First-principles data

NpNiB4 in Pbam, temperature: 1600 by PET-OMat => mean α_L (300–1600 K) from uMLIP molecular dynamics 11.7 ×10⁻⁶ K⁻¹, α_max − α_min among the a, b and c axes (300 K to 1600 K, uMLIP-MD) 8.6 ×10⁻⁶ K⁻¹
Pt5SnSi in P4/mmm by r²SCAN => formation energy per atom -0.4 eV per atom